Computed values

| Compound | System | Functional | Remark | Hf 4f7/2 relative binding energy (substrate line set to zero) [eV] |
|---|---|---|---|---|
| hydroxylated (-111) surface of monoclinic HfO2 with 2.3 terminal and 2.3 bridging OH groups per nm² | surface Hf atom (bonded to 6 O, and to O of the adsorbate; 1.5 Å below the adsorbate-free surface's top heavy atom) beside the adsorbed product of the step O-H* + Hf(MeCp)2Me(OMe) → O-Hf(MeCp)2(OMe)* + CH4, coverage 0.76 per nm² | PBEsol ΔSCF on r2SCAN+rVV10 geometries | its lab check passed, but had no case like this; the product may have lower forms; less sure for a transition metal in a compound | 0.16 |